compound & case & functional & remark & electronic energy of the reactant complex relative to the separated reactants [kJ/mol] & electronic energy of the transition state relative to the separated reactants (Ge-O forms, Ge-H breaks and 2 H transfers) [kJ/mol] & electronic energy of the product complex relative to the separated reactants [kJ/mol] \\
\hline
the aqueous cleavage of the Ge-H bond of GeH3-H by water (helped by H3PO4) & 3 further explicit waters, etchant at 1 mol/L, direct path with no adduct & ωB97M-V/SMD//B3LYP-D4 & this method missed its lab check & -15.9 & 113.0 & -5.0 \\